First-principles data

Sr2Pd6Sb (C2/m, No. 12)
functional: r²SCAN
stiffness coefficient c44: 22.4 GPa
stiffness coefficient c55: 40.1 GPa
stiffness coefficient c66: 32.5 GPa
stiffness coefficient c15: 3.9 GPa
stiffness coefficient c25: -5.2 GPa
stiffness coefficient c35: 6.9 GPa

TiNi6Cu (P4/mmm)
functional: r²SCAN
shortest Ni–Cu distance: 2.48 Å
nearest-neighbour spacing d(Ni–Ni): 2.48 Å
shortest Ti–Ni distance: 2.51 Å